First-principles data

CuZn2AlS4 (I-42m, No. 121), (101)-oriented surface by r²SCAN+rVV10 → E_surf 0.80 J m-2
SnVO4 (I41md), (100) surface by DFT-r2SCAN → E_surf 0.66 J m-2
niobium diphosphide (C2/m, No. 12), (20-1)-oriented surface by DFT-r2SCAN → E_surf 1.49 J m-2
LiScTeSe (P3m1, No. 156), (10-13)-oriented surface by r²SCAN+rVV10 → E_surf 0.52 J m-2